Computed values

Task: estimate the r²SCAN result for intermetallic Hf₄Rh₃Cu (I4/mmm, no. 139).
Answer: plasma energy 4.67 eV, root mean square (RMS) electron velocity on the Fermi surface 4.53 ×10⁵ m/s, product of electrical resistivity ρ and carrier mean free path λ 11.0 ×10⁻¹⁶ Ω m², plasma frequency along the direction where it is lowest 4.25 eV, maximum plasma frequency 4.86 eV and figure of merit ρλ along the optimal transport axis 10.1 ×10⁻¹⁶ Ω m²

Q: What does r²SCAN give for intermetallic Pd₅AuIn₆ (Cmmm, no. 65)?
A: The absorptive part of the interband relative permittivity at 0.5 eV is 35, the absorptive part of the interband relative permittivity at 0.75 eV is 13, the absorptive part of the interband relative permittivity at 1 eV is 8.3, the absorptive part of the interband relative permittivity at 1.25 eV is 7.9, the absorptive part of the interband relative permittivity at 1.5 eV is 8.7 and the absorptive part of the interband relative permittivity at 2 eV is 12.

Q: What does r2SCAN+SOC give for alpha-NbO2 (I41/a)?
A: The spin-orbit-induced spin splitting in the valence band is 0.00 meV, the spin-splitting parameter α of the valence band is 0.00 eV Å, the conduction-electron spin splitting is 0.00 meV and the CB spin-splitting coefficient α is 0.00 eV Å.

Q: What does r2SCAN+SOC give for the thallium silver vanadium oxide TlAgV₂O₆ (C2/c, no. 15)?
A: The spin-orbit-induced spin splitting in the valence band is 0.00 meV, the spin-splitting parameter α of the valence band is 0.00 eV Å, the conduction-electron spin splitting is 0.00 meV and the CB spin-splitting coefficient α is 0.00 eV Å.

Task: estimate the r2SCAN+U result for Cs₃Mo₆O₃₈P₁₀ (P1̄, no. 2).
Answer: average net Bader charge per Cs atom 0.93 e, average net Bader charge per Mo atom 2.43 e, average net Bader charge per P atom 3.89 e and average net Bader charge per O atom -1.48 e

Task: estimate the r2SCAN+U result for CaO₈P₂U (Pnma, no. 62).
Answer: ΔHf -3.1 eV/atom

Task: estimate the r²SCAN result for Al₂Co₂FeHf₂Ir (P4̄m2, no. 115).
Answer: aluminum electric field gradient (Vzz) 0.06 ×10²¹ V/m², EFG asymmetry (Al) 0.81, magnitude of the Al quadrupole coupling constant 0.225 MHz and highest-frequency Al NQR line 0.061 MHz

Task: estimate the HSE06 result for K3PuO4(OH)2·2H2O (P21/c).
Answer: computed lowest direct bandgap 3.42 eV